Simulation summary

Within r2SCAN meta-GGA, magnesium cadmium zinc sulfide (MgCdZnS3) (Imm2, no. 44) is found to have a V/N of 22.4 Å3/atom.
Within PET-OMat-S (machine-learned potential), Mn2FeIn (F-43m) (remark: not the ground state) is found to have a heat of formation of 0.26 eV/atom.
lanthanum indium oxide (LaInO3) (P63/mmc, no. 194) (+2.4% biaxial strain in the (0001) plane) was studied in HSE06 hybrid DFT, where its out-of-plane strain normal to (0001) equals -2.675 %.
barium calcium bismuth bromide (BaCaBiBr) (R-3m, no. 166) was studied in r2SCAN meta-GGA, where its unit-cell parameter a equals 5.304 angstrom, its c-axis length equals 39.27 angstrom, its volumetric mass density equals 4.856 g/cm3, its mean nearest-neighbour distance equals 3.240 angstrom and its average distance between Ca and its 4 nearest neighbours equals 3.222 angstrom.
Within r2SCAN meta-GGA, Hf3ZrGa2C2 (P3m1) is found to have a mean density of states in a window of roughly ±0.2 eV centred on E_F of 0.281 states/eV per atom.
Within AM05, intermetallic BaSr2CaPt (P4/mmm, no. 123) (remark: without LO-TO splitting) is found to have a highest optical phonon frequency at Γ of 181 1/cm.
intermetallic LaGa3Al (I4mm, no. 107) was studied in DFT (PBEsol), where its bulk modulus B_0 equals 73 GPa.
AlGaZnSeTe3 (P1, no. 1) (on the lattice of ZnInAlSeTe3) was studied in optB88-vdW, where its calculated lowest direct bandgap equals 1.177 eV.